Calculated properties

## La₂Ni₂In (space group Pbam), dilute solid solution of manganese
DFT-r2SCAN results
remark: it replaces In; with a chemical potential of -1.18 eV for the replaced atom
solution energy relative to the elemental solute: 0.27 eV

## Ca2B2O5 (space group P21/c), (10-3) surface, ending in O (out of CaBO4) over CaBO, CaBO3 (out of CaBO4) and CaBO4, from the bulk band edges
DFT-HSE06 results
ionisation energy: 6.9 eV